{"compound": "AuHf2Pd2", "space_group": "Cmcm", "method": "DFT-r2SCAN", "Pd quadrupolar coupling magnitude [MHz]": 67.7, "max. NQR freq. (Pd) [MHz]": 20.2}
{"compound": "MnO4Ru", "space_group": "I4_1md", "method": "r2SCAN+U", "Ru quadrupolar coupling magnitude [MHz]": 151, "max. NQR freq. (Ru) [MHz]": 45.3}
{"compound": "KLiSrCl4", "space_group": "P21/m", "method": "r2SCAN+rVV10", "Li quadrupolar coupling magnitude [MHz]": 0.045, "max. NQR freq. (Li) [MHz]": 0.023, "principal component of the electric field gradient at the strontium site [×10²¹ V/m²]": 4.72, "EFG asymmetry parameter η at the Sr site": 0.60, "Sr quadrupolar coupling magnitude [MHz]": 34.8, "max. NQR freq. (Sr) [MHz]": 5.63}
{"compound": "Au6BaSb2", "space_group": "P4/mmm", "method": "DFT-r2SCAN", "Sb quadrupolar coupling magnitude [MHz]": 206, "max. NQR freq. (Sb) [MHz]": 61.7}
{"compound": "IrNb2Pd", "space_group": "P4/mmm", "method": "DFT-r2SCAN", "Pd quadrupolar coupling magnitude [MHz]": 11.5, "max. NQR freq. (Pd) [MHz]": 3.46}
{"compound": "diamminedichloridoplatinum(II) (Pt(NH3)2Cl2)", "space_group": "P4/mnc", "method": "r2SCAN+rVV10", "Cl quadrupolar coupling magnitude [MHz]": 39.2, "max. NQR freq. (Cl) [MHz]": 19.6}
{"compound": "CsNaPtSb2", "space_group": "Cmcm", "method": "r2SCAN+rVV10", "Na quadrupolar coupling magnitude [MHz]": 2.14, "max. NQR freq. (Na) [MHz]": 1.15, "principal component of the electric field gradient at the antimony site [×10²¹ V/m²]": 21.4, "EFG asymmetry parameter η at the Sb site": 0.29, "Sb quadrupolar coupling magnitude [MHz]": 281, "max. NQR freq. (Sb) [MHz]": 83.0}
{"compound": "Al2Cu2Zr", "space_group": "I4/mmm", "method": "DFT-r2SCAN", "Cu quadrupolar coupling magnitude [MHz]": 2.33, "max. NQR freq. (Cu) [MHz]": 1.16, "principal component of the electric field gradient at the aluminum site [×10²¹ V/m²]": -0.81, "EFG asymmetry parameter η at the Al site": 0.00, "Al quadrupolar coupling magnitude [MHz]": 2.86, "max. NQR freq. (Al) [MHz]": 0.858}